{"compound": "amorphous InGaZnO4 with a low mass density of 5.24 g cm⁻³", "system": "O atom (neighbours Ga at 1.83 Å (which has 4 O), Zn at 1.88 Å (3 O), Zn at 1.90 Å (3 O); 3.32 Å from the defect) at an O vacancy holding one H (charge +1; as H on metal; the missing O was bonded to 1 In and 2 Zn; nearest metals Zn at 1.8 Å, In at 2.2 Å, Zn at 2.9 Å, Ga at 3.1 Å and Ga at 3.2 Å)", "method": "r²SCAN", "remark": "such values missed their lab check; a learned potential made the glass", "C_Q(¹⁷O) [MHz]": 5.52, "asymmetry parameter η of the electric field gradient tensor": 0.16}